H-covered GaN(0001)-2×2 with N adatoms, reaction Ga(CH3)3(g) + H* → Ga(CH3)2* + CH4(g) (exchange with a surface group; the molecule's C atom bonds to the surface group's H atom, and the rest of the molecule stays on the surface) at a surface N adatom, 1.05 nm² cell by r2SCAN+rVV10 (remark: not checked against measurements) → ΔE_ads before reaction (negative if bound) -0.60 eV
H-terminated 4H-SiC(11-20), neutral O atom on C's site, cell area 1.07 nm² by r2SCAN+rVV10 (remark: the dopant has lost some of that site's bonds; charges from the smooth valence density) → Bader charge of the O atom (in the third atomic layer) -1.67 e, Bader charge of the O atom (in the fifth atomic layer) -1.67 e